First-principles data

KRbCdFCl3 (No. 44)
functional: HSE06
calculated band gap: 4.94 eV

AuPd (No. 141), in the unit cell of AuCu
functional: PBEsol
calculated band gap: 0.00 eV

In5AlP4As2 (No. 156), in the unit cell of In5AlP4Sb2
functional: PBEsol
calculated band gap: 0.00 eV

tetragonal SiS2 (I-42d)
functional: HSE06
calculated band gap: 4.18 eV